First-principles data

crystal	symmetry	case	method	remark	energy of defect formation with the Fermi level at the gap centre [eV]	equilibrium charge state for a mid-gap Fermi level [e]
ZrO₂	Pca2₁	Zr-site Li (Li_Zr), with the pure elements as reservoirs	r2SCAN with HSE06 band edges	not checked against measurements	6.85	-3
InAl7N8	Cm	interstitial Ag, an ordered alloy, with the pure elements as reservoirs	r2SCAN with HSE06 band edges	a lower state may be missing; not checked against measurements	5.94	1